First-principles data

| formula | symmetry | system | theory | remark | result |
|---|---|---|---|---|---|
| 1T-niobium(IV) telluride | - | - | HSE06+D3(BJ) | - | density of electronic states g(E) within roughly 0.2 eV on either side of the Fermi level 0.489 states/eV per atom; average v_F 5.929 10⁵ m/s |
| orthorhombic Ti₂In | Cmcm, #63 | ε_biax = -2.25% in the (001) plane, all other strains zero | PBEsol | - | density of electronic states g(E) within roughly 0.2 eV on either side of the Fermi level 0.974 states/eV per atom; elastic strain energy 17.03 meV per atom; mean biaxial stress (tension positive) -7.228 GPa |
| trigonal Hg₄SSe₃ | P3m1, #156 | - | MS-PBEl | doubtful: it includes the strain energy of another functional's geometry | ΔH_f -0.15 eV per atom |
| SnPb2S2I2 | C2/m | - | PET-MAD-S 1.6 (machine-learned potential) | - | Hill shear modulus 9.27 GPa; VRH Young's modulus 24.08 GPa; max. Γ phonon freq. (computed cell) 213.2 cm-1; ΔH_mix relative to Pb₃S₂I₂ (C2/m) and Sn₃S₂I₂ (C2/m) 11.14 meV per atom; Poisson's ratio (Hill) 0.298; polycrystalline P-wave velocity 2.358 km/s |
| Zr4Zn3In | P4/mmm | - | SevenNet-0 (machine-learned potential) | - | single-crystal elastic constant C44 41.09 GPa; Poisson's ratio (Hill) 0.397; polycrystalline P-wave velocity 4.021 km/s; polycrystalline transverse sound velocity 1.665 km/s; elastic Debye temperature θ_D 207.9 K |
| Zr2TiS2Se4 | P3m1 | - | r2SCAN+rVV10 | - | ΔH_f -1.56 eV per atom |
| MoPt2-type VPt₂ | - | ε_biax = +2% in the (001) plane, all other strains zero | r2SCAN | without LO-TO splitting | highest-frequency Γ mode without LO–TO splitting 200 cm-1 |
| tetragonal thallous fluoride (TlF) | P4/nmm, #129 | under 1.5 GPa | HSE06 | - | theoretical E_g 3.42 eV |